{"formula": "Na2SO4", "sg": "Cmcm", "xc": "AM05", "calculated band gap Eg [eV]": 5.05}
{"formula": "intermetallic CaAu5Pb2", "sg": "Immm", "xc": "HSE06", "calculated band gap Eg [eV]": 0.00}
{"formula": "intermetallic Pt4NiCuGa2", "sg": "P4/mmm", "xc": "HSE06", "calculated band gap Eg [eV]": 0.00}
{"formula": "Mn3WO6 (manganese tungsten oxide)", "sg": "R-3", "case": "-1.5% uniaxial strain along [11-20], other dimensions held", "xc": "rSCAN", "remark": "not the ground state", "calculated band gap Eg [eV]": 0.97}
{"formula": "Ga3Se2S", "sg": "P3m1", "xc": "M08-HX", "calculated band gap Eg [eV]": 3.92}
{"formula": "Ga4Al2PSb5", "sg": "R3", "case": "-4.5% biaxial strain in the (10-10) plane, other dimensions held", "xc": "r²SCANh", "calculated band gap Eg [eV]": 0.79}
{"formula": "CsY5S8 (cesium yttrium sulfide)", "sg": "C2/m", "case": "-3.6% biaxial strain in the (001) plane", "xc": "PBEsol", "calculated band gap Eg [eV]": 1.73}
{"formula": "intermetallic Hf4TiAl3", "sg": "Fmmm", "xc": "r²SCAN+rVV10", "calculated band gap Eg [eV]": 0.00}
{"formula": "alpha-PbO", "sg": "P4/nmm", "case": "+4.5% shear strain between [100] and [001]", "lab value": "unstrained PbO (tetragonal, P4/nmm): band gap 1.9 eV (indirect)", "xc": "HISS", "calculated band gap Eg [eV]": 2.15}
{"formula": "intermetallic Mo6Co7", "sg": "R-3m", "case": "+0.8% uniaxial strain along [0001]", "xc": "PBEsol+DMFT", "calculated band gap Eg [eV]": 0.00}
{"formula": "Ti3Nb3Au2", "sg": "R32", "xc": "LDA", "calculated band gap Eg [eV]": 0.00}
{"formula": "C7H8N4Te", "sg": "P2_1", "xc": "r²SCAN+D4", "calculated band gap Eg [eV]": 1.69}
{"formula": "beta-SrSi2", "lab value": "SrSi2 (SrSi2 type, P4332): band gap 0.04 eV (thermal gap from carrier density at 180-300 K, Hall carrier density)", "xc": "HSE06", "calculated band gap Eg [eV]": 0.00}
{"formula": "C4H10N2S4", "sg": "P2_1/c", "case": "at 8 GPa", "xc": "LDA", "calculated band gap Eg [eV]": 0.00}
{"formula": "Cu3AgZn2Si2Te8", "sg": "C2", "case": "-0.5% biaxial strain in the (010) plane", "xc": "HSE06", "calculated band gap Eg [eV]": 1.02}
{"formula": "Cu2MnSiS3Se", "sg": "Cm", "case": "on the lattice of Cu2CdSiS3Se", "xc": "r2SCAN", "calculated band gap Eg [eV]": 1.21}